delta-Pd2Al3 (P-3m1), Tl substituting for Al (11-fold site), 1 in 27 by r²SCAN -> a-axis length 4.230 Å, c-axis length 5.195 Å, mean distance between the dopant and its 11 nearest neighbours 2.901 Å, ΔV_atom/V_atom 1.251 %
(110) Fr2Se surface (Fm-3m), 11.9 Å film by GAM -> ionization potential (IP) 2.91 eV
Mg2MnCl6, O replacing Cl (next to 1 Mg and 2 Mn) in a sheet, 1 in 18 by vdW-DF-cx (remark: doubtful: it includes the strain energy of another functional's geometry) -> energy of substitution -0.02 eV
(100) Ti2PdNi2 surface (P4/mbm), 10.1 Å film by MACE-MPA-0 (machine-learned potential) -> surface energy per unit area 2.04 J m⁻²
AsSe2 (C2/m), nanosheet, 2 layers by HSE06+D3 -> cleavage energy 0.25 J m⁻²
Sc3InN4 (Pmmn), (010) surface, 11.3 Å film by r²SCAN -> calculated lowest direct bandgap 1.279 eV
Rb2HfClBr5 (I4mm), Te substituting for Br (5-fold site), 1 in 20 by HSE -> a-axis length 7.687 Å, c-axis length 10.93 Å, average distance from the dopant atom to the nearest neighboring atom 2.851 Å, ΔV_atom/V_atom 1.757 %
CaAgCu3Ni (Cm) by GGA-PBEsol -> polycrystalline shear wave velocity 2.590 km/s, Debye temperature ΘD from the average sound velocity 355.2 K